Relaxed structures from a DFT study of interstitial Ni at the In core of the 90° Shockley partial in InP (F-43m)

They can include metastable forms and reference structures, such as a clean host or a free molecule. Learned potentials proposed many of the starting structures, and made any amorphous part.

The defect in the dipole's cell (In288NiP288, charge +1, net moment 1 μB), relaxed in r2SCAN:
577
Lattice="20.4103 -20.5032 0.021 22.9027 20.5032 -0.0398 0 0 16.707" pbc="T T T"
In 23.611 -16.653 0.017
P 23.51 -14.096 0.009
P 11.418 -10.668 0.021
In 21.09 -9.823 0.004
P 28.304 -7.268 0.003
In 8.962 -6.352 0.011
In 23.548 -6.399 0
In 30.702 -6.431 0.025
P 30.781 -3.865 0.009
P 37.692 -3.928 0
P 8.872 -3.783 0.01
In 3.963 -2.979 0.006
In 1.103 0.429 0.004
In 8.192 0.445 0.019
In 14.456 0.619 0.038
P 36.877 2.936 -0.007
P 22.073 2.991 -0.012
P 15.008 3.125 0.004
In 17.396 3.909 0.003
In 24.491 3.868 -0.014
P 17.444 6.45 0.008
P 24.602 6.423 -0.006
P 31.884 6.361 0.039
In 12.663 7.262 -0.013
In 19.838 7.287 -0.003
In 27.023 7.27 0
In 34.307 7.251 -0.007
P 12.65 9.799 -0.006
P 19.844 9.836 0.005
P 27.059 9.833 -0.006
In 15.046 10.632 0.036
In 22.24 10.696 -0.009
In 29.478 10.693 0.007
P 22.185 13.253 -0.015
P 29.451 13.26 -0.016
In 17.393 14.028 -0.002
In 24.589 14.105 -0.022
In 19.638 17.494 -0.031
P 3.53 -0.441 0.07
In 31.867 3.781 0.113
P 15.006 13.179 0.09
In 33.184 -3.087 0.289
P 33.931 -0.616 0.902
P 36.003 -0.628 1.742
In 11.872 0.613 1.724
P 12.76 -3.737 1.937
In 12.675 -6.32 2.028
In 15.271 -2.921 2.044
P 30.049 -0.498 2.006
P 15.771 -0.397 2.019
In 25.386 0.445 1.989
In 40.845 0.449 2.039
In 23.224 17.511 2.048
P 22.839 20.057 2.046
P 17.624 -17.506 2.089
In 20.033 -16.646 2.097
P 19.913 -14.093 2.094
P 27.081 -14.051 2.078
In 15.031 -13.268 2.098
In 22.318 -13.239 2.097
P 15.038 -10.688 2.091
P 22.287 -10.683 2.09
P 29.449 -10.673 2.087
In 31.859 -9.892 2.095
In 10.214 -9.766 2.113
In 17.465 -9.825 2.093
In 24.685 -9.819 2.094
P 31.845 -7.356 2.096
P 17.52 -7.257 2.092
P 24.722 -7.265 2.087
P 10.23 -7.176 2.099
In 19.948 -6.406 2.089
In 27.122 -6.424 2.087
P 27.228 -3.866 2.075
P 5.227 -3.81 2.105
P 20.1 -3.845 2.088
In 36.513 -3.14 2.103
In 22.526 -2.97 2.076
In 29.623 -3.04 2.094
In 7.647 -2.908 2.134
P 22.943 -0.429 2.052
In 4.788 0.435 2.128
In 18.194 0.434 2.058
P 4.392 2.98 2.077
P 18.506 2.983 2.087
P 25.709 2.992 2.061
P 11.411 3.1 2.1
In 35.544 3.721 2.08
In 28.164 3.825 2.072
In 6.748 3.91 2.056
In 20.904 3.855 2.082
In 13.802 3.955 2.074
P 35.508 6.318 2.068
P 21.006 6.412 2.086
P 28.244 6.393 2.081
P 13.842 6.484 2.095
In 30.677 7.24 2.131
In 9.061 7.293 2.052
In 16.251 7.27 2.098
In 23.408 7.282 2.084
P 16.247 9.813 2.119
P 23.439 9.841 2.082
P 30.706 9.822 2.095
In 18.639 10.666 2.095
In 25.85 10.7 2.081
P 18.586 13.217 2.095
P 25.816 13.263 2.071
In 20.972 14.087 2.076
In 28.231 14.13 2.075
P 20.837 16.643 2.057
In 34.226 -6.537 2.225
P 7.254 -0.364 2.235
P 33.034 2.884 2.25
P 34.165 -3.999 2.411
In 32.351 0.416 2.651
P 12.365 -0.472 3.947
In 28.828 0.428 4.037
In 37.082 0.427 3.992
P 13.865 -7.189 4.149
In 11.623 -2.946 4.091
P 26.444 -0.442 4.126
P 39.562 -0.437 4.056
In 1.134 0.435 4.149
P 14.933 2.994 4.143
P 36.849 2.971 4.149
In 39.289 3.838 4.131
P 24.438 16.65 4.141
In 19.638 17.527 4.133
P 21.227 -17.518 4.183
In 23.625 -16.657 4.19
P 16.278 -14.106 4.179
P 23.507 -14.105 4.185
In 18.697 -13.246 4.181
In 25.899 -13.245 4.186
P 11.422 -10.68 4.192
P 18.679 -10.686 4.176
P 25.854 -10.696 4.182
In 28.25 -9.869 4.181
In 13.837 -9.775 4.171
In 21.093 -9.831 4.178
P 21.143 -7.273 4.172
P 28.249 -7.329 4.179
In 30.661 -6.591 4.191
In 16.312 -6.361 4.17
In 23.548 -6.404 4.173
In 9.026 -6.25 4.193
P 30.641 -4.068 4.167
P 37.703 -3.902 4.204
P 16.431 -3.791 4.169
P 23.688 -3.848 4.163
P 9.052 -3.639 4.197
In 3.938 -2.988 4.183
In 18.902 -2.964 4.167
In 26.093 -2.99 4.161
P 3.542 -0.445 4.169
P 19.313 -0.425 4.182
In 14.754 0.434 4.191
In 21.76 0.438 4.151
P 29.357 2.947 4.182
P 22.086 2.986 4.163
P 7.872 3.119 4.164
In 17.328 3.845 4.17
In 24.505 3.856 4.153
In 10.246 3.99 4.2
P 17.413 6.399 4.185
P 24.616 6.419 4.164
P 31.88 6.352 4.243
P 10.252 6.517 4.152
In 34.31 7.235 4.163
In 12.656 7.304 4.183
In 19.811 7.256 4.174
In 27.035 7.28 4.166
P 12.644 9.839 4.181
P 19.831 9.81 4.178
P 27.08 9.849 4.164
In 15.054 10.621 4.216
In 22.227 10.68 4.171
In 29.501 10.729 4.175
P 22.176 13.237 4.163
P 29.506 13.312 4.158
In 17.395 14.047 4.189
In 24.578 14.095 4.157
In 31.85 3.772 4.333
P 15.028 13.158 4.267
In 8.353 0.601 4.375
In 32.926 -3.123 4.49
P 32.251 -0.635 5.128
In 10.824 0.596 5.666
P 30.172 -0.632 5.949
P 36.121 -0.502 6.137
In 40.816 0.433 6.145
P 17.53 -7.25 6.246
P 20.105 -3.845 6.244
In 29.583 -3.126 6.24
P 22.933 -0.433 6.239
In 25.346 0.459 6.235
P 11.438 3.033 6.217
In 20.899 3.845 6.249
In 13.823 3.874 6.245
In 28.129 3.854 6.243
P 13.838 6.424 6.249
P 25.802 13.242 6.243
In 20.973 14.095 6.248
In 28.215 14.102 6.24
P 20.833 16.654 6.225
In 23.221 17.523 6.226
P 22.847 20.073 6.189
P 17.6 -17.517 6.263
In 20.018 -16.66 6.269
P 19.903 -14.103 6.272
P 27.08 -14.061 6.29
In 15.073 -13.227 6.267
In 22.311 -13.25 6.275
P 15.056 -10.661 6.253
P 22.279 -10.692 6.271
P 29.449 -10.669 6.278
In 31.855 -9.872 6.297
In 10.218 -9.774 6.28
In 17.48 -9.812 6.26
In 24.677 -9.829 6.268
P 24.708 -7.277 6.266
P 31.845 -7.334 6.304
P 10.232 -7.186 6.276
In 27.111 -6.454 6.273
In 19.955 -6.402 6.255
In 12.673 -6.317 6.262
P 27.191 -3.9 6.263
P 5.199 -3.846 6.262
P 12.745 -3.729 6.269
In 22.529 -2.974 6.251
In 36.506 -3.049 6.277
In 7.606 -2.922 6.267
In 15.253 -2.922 6.287
P 6.991 -0.431 6.303
In 4.619 0.427 6.295
In 18.142 0.434 6.294
P 4.376 2.983 6.267
P 18.494 2.98 6.258
P 25.689 3.002 6.252
In 35.637 3.843 6.279
In 6.743 3.894 6.278
P 21.004 6.404 6.26
P 28.233 6.414 6.262
P 35.557 6.403 6.253
In 9.059 7.293 6.257
In 16.235 7.253 6.276
In 23.408 7.269 6.252
In 30.663 7.264 6.306
P 16.243 9.8 6.301
P 23.435 9.829 6.256
P 30.701 9.838 6.269
In 18.637 10.651 6.267
In 25.846 10.682 6.252
P 18.594 13.202 6.267
In 34.236 -6.527 6.37
P 15.686 -0.386 6.392
P 33.218 2.94 6.432
P 34.189 -3.984 6.487
In 33.842 0.464 6.823
P 10.551 -0.463 8.011
In 29.124 0.436 8.189
In 37.359 0.404 8.17
In 13.846 -9.813 8.348
P 13.901 -7.245 8.32
In 16.338 -6.4 8.343
P 16.487 -3.844 8.334
P 23.694 -3.836 8.343
In 18.933 -2.988 8.341
In 26.101 -2.96 8.342
In 11.266 -2.928 8.256
P 19.373 -0.454 8.331
P 39.745 -0.454 8.28
P 26.635 -0.432 8.251
In 21.775 0.443 8.322
P 36.877 2.936 8.347
P 7.934 2.982 8.337
P 22.076 2.991 8.342
P 29.39 2.976 8.31
P 15.016 3.114 8.343
In 10.293 3.894 8.312
In 24.493 3.866 8.339
In 39.291 3.852 8.325
P 10.259 6.438 8.326
P 24.601 6.421 8.347
In 34.306 7.248 8.346
In 12.657 7.255 8.336
P 12.649 9.794 8.346
P 27.053 9.826 8.347
In 22.239 10.695 8.345
P 29.437 13.242 8.337
P 22.182 13.252 8.339
In 24.586 14.103 8.332
P 24.451 16.659 8.314
In 19.638 17.494 8.322
P 21.215 -17.521 8.361
In 23.609 -16.655 8.37
P 16.28 -14.093 8.362
P 23.511 -14.097 8.366
In 18.699 -13.237 8.361
In 25.893 -13.2 8.363
P 11.418 -10.672 8.374
P 18.675 -10.675 8.354
P 25.873 -10.653 8.36
In 21.089 -9.821 8.356
In 28.279 -9.826 8.37
P 21.137 -7.26 8.351
P 28.304 -7.271 8.365
In 8.948 -6.38 8.366
In 23.546 -6.397 8.353
In 30.702 -6.431 8.381
P 30.78 -3.865 8.364
P 37.692 -3.929 8.353
P 8.847 -3.824 8.363
In 3.958 -2.984 8.358
P 3.522 -0.446 8.41
In 1.098 0.428 8.353
In 8.174 0.41 8.381
In 17.392 3.909 8.35
P 17.447 6.45 8.361
P 31.883 6.359 8.392
In 19.839 7.287 8.35
In 27.022 7.265 8.353
P 19.843 9.836 8.358
In 15.043 10.63 8.389
In 29.472 10.68 8.36
P 15.006 13.177 8.444
In 17.392 14.027 8.351
In 14.572 0.601 8.508
In 31.866 3.78 8.466
In 33.183 -3.088 8.643
P 33.931 -0.616 9.256
In 12.078 0.573 9.739
P 36.003 -0.629 10.096
P 12.761 -3.749 10.262
In 25.392 0.447 10.34
P 17.622 -17.507 10.444
P 19.91 -14.092 10.448
P 27.087 -14.064 10.436
In 22.315 -13.238 10.449
P 15.037 -10.69 10.446
P 22.284 -10.681 10.443
In 31.857 -9.899 10.447
In 17.464 -9.827 10.445
In 24.682 -9.818 10.448
P 31.843 -7.362 10.45
P 17.52 -7.26 10.445
P 24.719 -7.263 10.44
In 19.946 -6.406 10.442
In 27.119 -6.421 10.444
In 12.677 -6.324 10.372
P 27.225 -3.863 10.43
P 20.101 -3.845 10.441
In 22.526 -2.967 10.429
In 29.621 -3.039 10.448
In 15.282 -2.929 10.398
P 30.046 -0.497 10.358
P 15.912 -0.438 10.438
P 22.953 -0.428 10.403
In 18.286 0.427 10.443
In 40.845 0.448 10.393
P 4.39 2.977 10.433
P 11.447 3.001 10.381
P 18.514 2.984 10.436
P 25.711 2.993 10.415
In 35.543 3.72 10.434
In 28.165 3.825 10.426
In 6.751 3.897 10.393
In 13.798 3.943 10.407
In 20.907 3.857 10.436
P 35.507 6.317 10.423
P 21.008 6.413 10.44
P 28.244 6.392 10.435
P 13.844 6.474 10.44
In 9.078 7.254 10.422
In 16.25 7.267 10.449
In 23.409 7.281 10.438
P 23.437 9.84 10.436
P 30.706 9.818 10.449
In 18.637 10.664 10.449
In 25.848 10.696 10.435
P 18.585 13.216 10.449
P 25.809 13.257 10.425
In 20.971 14.086 10.43
In 28.224 14.12 10.428
P 20.836 16.642 10.412
In 23.223 17.51 10.403
P 22.839 20.057 10.4
In 20.031 -16.646 10.451
In 15.03 -13.269 10.452
P 29.455 -10.704 10.45
In 10.215 -9.771 10.467
P 10.231 -7.185 10.451
P 5.215 -3.823 10.458
In 36.513 -3.142 10.456
In 7.639 -2.937 10.487
In 4.753 0.429 10.476
In 30.677 7.237 10.485
P 16.246 9.81 10.472
In 34.224 -6.54 10.578
P 7.204 -0.398 10.579
P 33.032 2.884 10.604
P 34.164 -4.002 10.764
In 32.349 0.416 11.004
P 12.372 -0.485 12.094
In 37.082 0.427 12.346
In 11.65 -2.933 12.419
P 39.562 -0.438 12.41
In 28.828 0.429 12.393
P 21.225 -17.519 12.537
In 23.622 -16.656 12.542
P 16.276 -14.106 12.534
P 23.504 -14.104 12.538
In 18.695 -13.246 12.534
In 25.896 -13.246 12.534
P 11.421 -10.68 12.548
P 18.676 -10.686 12.53
P 25.853 -10.697 12.533
In 28.252 -9.876 12.532
In 13.836 -9.773 12.525
In 21.089 -9.83 12.531
P 21.14 -7.271 12.526
P 28.249 -7.334 12.531
P 13.864 -7.188 12.501
In 30.66 -6.593 12.544
In 16.314 -6.371 12.527
In 23.544 -6.401 12.526
In 9.029 -6.25 12.542
P 30.64 -4.07 12.52
P 16.438 -3.806 12.525
P 23.686 -3.845 12.518
P 9.066 -3.639 12.543
In 3.936 -2.993 12.538
In 18.905 -2.967 12.522
In 26.091 -2.985 12.515
P 3.534 -0.449 12.532
P 26.443 -0.438 12.483
In 1.128 0.434 12.507
In 14.732 0.407 12.517
In 21.802 0.439 12.52
P 29.357 2.948 12.537
P 14.928 2.978 12.483
P 22.091 2.99 12.518
P 36.848 2.97 12.503
P 7.871 3.108 12.521
In 17.322 3.837 12.515
In 39.287 3.838 12.485
In 10.284 3.864 12.482
In 24.509 3.859 12.508
P 10.276 6.417 12.512
P 17.412 6.393 12.535
P 24.618 6.421 12.519
In 34.31 7.235 12.518
In 12.656 7.289 12.524
In 19.809 7.254 12.527
In 27.037 7.281 12.52
P 12.639 9.825 12.533
P 19.83 9.808 12.532
P 27.081 9.85 12.518
In 22.226 10.679 12.525
In 29.502 10.729 12.528
P 22.175 13.236 12.518
P 29.508 13.312 12.51
In 17.392 14.043 12.543
In 24.576 14.092 12.511
P 24.436 16.648 12.496
In 19.636 17.526 12.487
P 37.702 -3.904 12.558
P 19.374 -0.436 12.566
P 31.88 6.352 12.598
In 15.049 10.614 12.567
P 15.025 13.152 12.62
In 8.23 0.588 12.712
In 31.85 3.773 12.687
In 32.925 -3.125 12.843
P 32.251 -0.635 13.481
In 10.78 0.479 13.767
P 30.172 -0.632 14.303
P 36.12 -0.502 14.491
In 40.815 0.433 14.501
P 22.847 20.073 14.549
P 17.599 -17.518 14.616
In 20.016 -16.66 14.623
P 19.901 -14.103 14.626
P 27.081 -14.056 14.638
In 15.072 -13.224 14.622
In 22.308 -13.248 14.627
P 15.055 -10.658 14.609
P 22.276 -10.691 14.623
P 29.454 -10.69 14.621
In 31.854 -9.877 14.647
In 10.218 -9.768 14.634
In 17.48 -9.813 14.617
In 24.674 -9.828 14.617
P 17.53 -7.253 14.605
P 24.707 -7.275 14.617
P 10.234 -7.177 14.629
In 27.109 -6.452 14.621
In 19.954 -6.404 14.612
In 12.675 -6.306 14.612
P 27.19 -3.898 14.614
P 5.205 -3.843 14.616
P 20.106 -3.848 14.602
P 12.749 -3.716 14.616
In 29.582 -3.126 14.593
In 22.53 -2.974 14.609
In 36.505 -3.05 14.63
In 7.619 -2.935 14.61
In 15.259 -2.926 14.634
P 22.947 -0.435 14.615
In 18.148 0.436 14.637
In 25.356 0.461 14.6
P 4.379 2.986 14.618
P 11.483 2.986 14.621
P 18.488 2.982 14.61
P 25.691 3.005 14.608
In 20.896 3.845 14.601
In 35.637 3.844 14.633
In 6.742 3.906 14.632
In 13.869 3.899 14.589
In 28.13 3.857 14.599
P 13.841 6.441 14.601
P 21.003 6.404 14.613
P 28.234 6.417 14.617
P 35.557 6.404 14.608
In 9.071 7.267 14.59
In 16.243 7.258 14.625
In 23.408 7.27 14.606
P 23.436 9.83 14.61
P 30.703 9.842 14.624
In 18.639 10.653 14.62
In 25.848 10.684 14.606
P 18.594 13.203 14.621
P 25.805 13.244 14.597
In 20.973 14.096 14.602
In 28.219 14.104 14.593
P 20.833 16.654 14.579
In 23.221 17.523 14.581
P 31.844 -7.338 14.655
In 34.235 -6.529 14.723
P 6.982 -0.443 14.685
P 15.693 -0.391 14.715
In 4.608 0.43 14.656
In 30.665 7.267 14.661
P 16.244 9.803 14.654
P 34.189 -3.986 14.84
P 33.218 2.94 14.786
In 33.841 0.464 15.176
Ni 12.025 1.243 15.931
P 10.61 -0.423 16.377
In 29.128 0.436 16.545
In 37.358 0.404 16.523
In 11.308 -2.91 16.628
P 39.744 -0.454 16.634
P 26.641 -0.433 16.613
P 21.217 -17.52 16.714
P 16.28 -14.092 16.715
In 18.7 -13.237 16.716
In 25.89 -13.195 16.712
P 18.676 -10.676 16.71
P 25.873 -10.649 16.708
In 13.845 -9.805 16.704
In 28.279 -9.822 16.705
P 21.139 -7.262 16.706
P 13.897 -7.233 16.676
In 16.337 -6.396 16.699
P 16.482 -3.839 16.692
P 23.696 -3.838 16.699
In 18.931 -2.989 16.696
In 26.103 -2.961 16.696
P 19.35 -0.452 16.692
In 21.759 0.443 16.684
P 7.93 3.003 16.692
P 29.392 2.977 16.665
In 10.284 3.914 16.687
In 39.291 3.853 16.679
P 10.261 6.454 16.68
P 24.456 16.662 16.668
